Simulation summary

1. CrF$_2$ (space group No. 14): revPBE m$_{spin}$(Cr) 3.02 μB [expt.: ordered moment 3.96 μB (for Cr, 4.2 K)]